Computed values

| Compound | System | Functional | Remark | Conduction band minimum below the vacuum level [eV] |
|---|---|---|---|---|
| germanium monoselenide | 2D sheet, at the lattice parameters of GeS | DFT (PBE) | - | 3.7 |
| Sb2SeTe2 | 2D sheet | optB88-vdW | doubtful | 5.0 |
| WMoO6 | 2D sheet, +2% in-plane uniaxial strain perpendicular to the shortest lattice vector | DFT (PBEsol) | doubtful | 7.3 |
| SnSSe | sheet | DFT (r2SCAN) | doubtful | 5.0 |